Calculated properties

Hf-alloyed anatase TiO<sub>2</sub> with 1 Hf on the Ti sublattice per 8 formula units, (001) film at -2% biaxial strain, space group P-4, the ideal anatase cell's axes a ≤ b, single domain at 0 K and fixed strain by r2SCAN+rVV10 with PBEsol's Born charges and ε∞ (remark: this method missed its lab check) → permittivity between fields of ±1 MV/cm (normal to the film) 24.9, polarization induced by 1 MV/cm (normal to the film) 2.12 μC/cm², energy density stored at 1 MV/cm (normal to the film) 1.06 J/cm³
(001)-oriented anatase TiO<sub>2</sub>/ZrO<sub>2</sub> superlattice, 1 and 1 cation planes in turn, stress-free, space group C2, the ideal anatase cell's axes a ≤ b, single domain at 0 K and fixed strain by r2SCAN+rVV10 with PBEsol's Born charges and ε∞ (remark: this method missed its lab check; the cell is polar, so this may be a frozen ferroelectric's response) → permittivity between fields of ±1 MV/cm (normal to the layers) 25.8, polarization induced by 1 MV/cm (normal to the layers) 2.19 μC/cm², energy density stored at 1 MV/cm (normal to the layers) 1.09 J/cm³
TiO<sub>2</sub> in the rutile structure with Sn occupying 1 of the Ti sites in 8 formula units, (001) film at 0% biaxial strain, space group C2/m, the ideal rutile cell's axes a ≤ b, single domain at 0 K and fixed strain by DFT-PBEsol (remark: the same calculation in r2SCAN+rVV10 missed its lab check; undoped rutile TiO2 comes out much too soft) → permittivity between fields of ±1 MV/cm (normal to the film) 215, polarization induced by 1 MV/cm (normal to the film) 18.92 μC/cm², energy density stored at 1 MV/cm (normal to the film) 8.20 J/cm³
(Y, Ta) co-doped anatase TiO<sub>2</sub> (1 Y_Ti + 1 Ta_Ti in 8 f.u.), lowest arrangement found, stress-free, space group P1, the ideal anatase cell's axes a ≤ b, single domain at 0 K and fixed strain by r2SCAN+rVV10 with PBEsol's Born charges and ε∞ (remark: this method missed its lab check; the cell is polar, so this may be a frozen ferroelectric's response) → permittivity between fields of ±1 MV/cm (along a) 52.6, polarization induced by 1 MV/cm (along a, in the stiffer sense) 4.52 μC/cm², energy density stored at 1 MV/cm (along a, in the stiffer sense) 2.23 J/cm³, polarization induced by 1 MV/cm (along a, in the softer sense) 4.63 μC/cm², energy density stored at 1 MV/cm (along a, in the softer sense) 2.31 J/cm³
anatase TiO2 with 2 Er for Ti and 1 O vacancy in 16 formula units, lowest arrangement found, stress-free, space group P1, the ideal anatase cell's axes a ≤ b, single domain at 0 K and fixed strain by DFT-PBEsol (remark: the same calculation in r2SCAN+rVV10 missed its lab check; the anatase cell is probably only metastable; functionals disagree on whether it's polar; seems to include a switch that may be irreversible; the cell is polar, so this may be a frozen ferroelectric's response) → permittivity between fields of ±1 MV/cm (along a) 77.3, polarization induced by 1 MV/cm (along a, in the stiffer sense) 4.40 μC/cm², energy density stored at 1 MV/cm (along a, in the stiffer sense) 2.15 J/cm³, polarization induced by 1 MV/cm (along a, in the softer sense) 9.11 μC/cm², energy density stored at 1 MV/cm (along a, in the softer sense) 2.28 J/cm³
(Ga, P) co-doped rutile TiO<sub>2</sub> with 1 Ga and 1 P on Ti sites in 8 formula units, lowest arrangement found, stress-free, space group P1, the ideal rutile cell's axes a ≤ b, single domain at 0 K and fixed strain by DFT (LDA) (remark: the same calculation in r2SCAN+rVV10 missed its lab check; functionals give different space groups; the cell is polar, so this may be a frozen ferroelectric's response; undoped rutile TiO2 comes out much too soft) → permittivity between fields of ±1 MV/cm (along b) 82.4, polarization induced by 1 MV/cm (along b, in the stiffer sense) 6.14 μC/cm², energy density stored at 1 MV/cm (along b, in the stiffer sense) 2.97 J/cm³, polarization induced by 1 MV/cm (along b, in the softer sense) 8.26 μC/cm², energy density stored at 1 MV/cm (along b, in the softer sense) 3.09 J/cm³
(Y, V) co-doped rutile TiO<sub>2</sub> with 1 Y and 1 V on Ti sites in 8 formula units, lowest arrangement found, stress-free, space group Cm, the ideal rutile cell's axes a ≤ b, single domain at 0 K and fixed strain by DFT (LDA) (remark: the same calculation in r2SCAN+rVV10 missed its lab check; functionals give different forms of the rutile cell; the cell is polar, so this may be a frozen ferroelectric's response; undoped rutile TiO2 comes out much too soft) → permittivity between fields of ±1 MV/cm (along c) 89.4, polarization induced by 1 MV/cm (along c, in the stiffer sense) 7.55 μC/cm², energy density stored at 1 MV/cm (along c, in the stiffer sense) 3.70 J/cm³, polarization induced by 1 MV/cm (along c, in the softer sense) 8.11 μC/cm², energy density stored at 1 MV/cm (along c, in the softer sense) 4.05 J/cm³
rutile-phase TiO<sub>2</sub>, (111) film strained 25% of the way to the lattice of WO2, space group C2/c, the ideal rutile cell's axes a ≤ b, single domain at 0 K and fixed strain by DFT-PBEsol (remark: the same calculation in r2SCAN+rVV10 missed its lab check; undoped rutile TiO2 comes out much too soft) → permittivity between fields of ±1 MV/cm (normal to the film) 275, polarization induced by 1 MV/cm (normal to the film) 24.22 μC/cm², energy density stored at 1 MV/cm (normal to the film) 11.03 J/cm³
perovskite (SrTiO<sub>3</sub>)_8 containing 6 Sr-site La and 6 Ti-site Al, one quasi-random cell, stress-free, space group Ama2, pseudocubic axes a ≤ b ≤ c, single domain at 0 K and fixed strain by r2SCAN+rVV10 with PBEsol's Born charges and ε∞ (remark: not checked against measurements; omits the quantum motion that keeps real SrTiO3 non-polar) → permittivity between fields of ±1 MV/cm (along a) 34.4, polarization induced by 1 MV/cm (along a) 2.96 μC/cm², energy density stored at 1 MV/cm (along a) 1.48 J/cm³
Ca-doped rutile TiO<sub>2</sub> with 1 Ca replacing Ti and 1 O vacancy per 16 formula units, lowest arrangement found, stress-free, space group Fmm2, the ideal rutile cell's axes a ≤ b, single domain at 0 K and fixed strain by DFT-PBEsol (remark: the same calculation in r2SCAN+rVV10 missed its lab check; the rutile cell can't hold a distortion that may lower it; the cell is polar, so this may be a frozen ferroelectric's response; undoped rutile TiO2 comes out much too soft) → permittivity between fields of ±1 MV/cm (along c) 177, polarization induced by 1 MV/cm (along c) 15.56 μC/cm², energy density stored at 1 MV/cm (along c) 7.20 J/cm³
(La, Sb) co-doped rutile TiO<sub>2</sub> with 1 La and 1 Sb on Ti sites in 8 formula units, lowest arrangement found, stress-free, space group C2, the ideal rutile cell's axes a ≤ b, single domain at 0 K and fixed strain by DFT (LDA) (remark: the same calculation in r2SCAN+rVV10 missed its lab check; the rutile cell is partly reconstructed; functionals give different forms of the rutile cell; the cell is polar, so this may be a frozen ferroelectric's response; undoped rutile TiO2 comes out much too soft) → permittivity between fields of ±1 MV/cm (along c) 70.6, polarization induced by 1 MV/cm (along c) 6.16 μC/cm², energy density stored at 1 MV/cm (along c) 3.05 J/cm³
Ruddlesden-Popper Sr3Ti2O7, (001) film at +3% biaxial strain, space group Cmc21, the ideal Ruddlesden-Popper cell's axes a ≤ b, single domain at 0 K and fixed strain by r2SCAN+rVV10 with PBEsol's Born charges and ε∞ (remark: this method missed its lab check; the cell is polar, so this may be a frozen ferroelectric's response) → permittivity between fields of ±1 MV/cm (normal to the film) 21.5, polarization induced by 1 MV/cm (normal to the film) 1.82 μC/cm², energy density stored at 1 MV/cm (normal to the film) 0.91 J/cm³